HSE06 on r2SCAN geometries predicts that an In atom (bonded to 5 O at 2.05 to 2.39 Å) in amorphous InGaZnO4 of low density (4.75 g/cm³) (defect-free, quenched sample 7) (remark: such values missed their lab check, which had only other elements; a learned potential made the glass) has a ¹¹⁵In C_Q of -171 MHz.